First-principles data

Formula; Symmetry; Case; Method; Remark; Result
BaSrPt₂Ga₃; Cm, monoclinic; -; r2SCAN; -; "density 8.570 g cm⁻³; avg. NN distance r_NN 2.763 Å; cell length a 11.62 Å; unit-cell edge length b 4.174 Å; c 7.698 Å; β angle of the conventional unit cell 121.2 degrees"
Ca3Sc3Ge2TaO14; P321; -; HSE06; -; "density 4.315 g cm⁻³; avg. NN distance r_NN 1.933 Å; cell length a 8.275 Å; c 5.226 Å; average nearest-neighbor distance at the 4-coordinate Ge site 1.755 Å"
KCuBi₂O₂Se₂; P4̄m2, tetragonal; -; HSE06; -; "density 7.328 g cm⁻³; avg. NN distance r_NN 2.613 Å; cell length a 4.082 Å; c 9.664 Å; average nearest-neighbor distance at the 8-coordinate K site 2.879 Å"
NbWCu₂Al₄; C222, orthorhombic; atomic ordering with C222 symmetry; r2SCAN; -; "density 7.287 g cm⁻³; avg. NN distance r_NN 2.582 Å; cell length a 5.196 Å; unit-cell edge length b 15.57 Å; c 8.648 Å"
TiCo3; I4/mmm; -; r2SCAN; doubtful; "density 7.890 g cm⁻³; avg. NN distance r_NN 2.508 Å; cell length a 3.546 Å; c 7.519 Å; average nearest-neighbor distance at the 12-coordinate Co site 2.559 Å"
Y₂Nb₂SiO₉; C2/m, monoclinic; -; PBEsol; -; "density 5.275 g cm⁻³; avg. NN distance r_NN 1.896 Å; cell length a 16.51 Å; unit-cell edge length b 5.842 Å; c 7.548 Å; β angle of the conventional unit cell 112.1 degrees"
Zr₂VReGe₂; P4̄m2, tetragonal; -; PBEsol; -; "density 9.406 g cm⁻³; avg. NN distance r_NN 2.651 Å; cell length a 3.733 Å; c 7.157 Å; average nearest-neighbor distance at the 8-coordinate Re site 2.626 Å"
MoSn₂SSe₅; P3m1, trigonal; -; r2SCAN+rVV10; -; "density 5.864 g cm⁻³; avg. NN distance r_NN 2.626 Å; cell length a 3.678 Å; c 18.38 Å; average nearest-neighbor distance at the 6-coordinate Mo site 2.552 Å"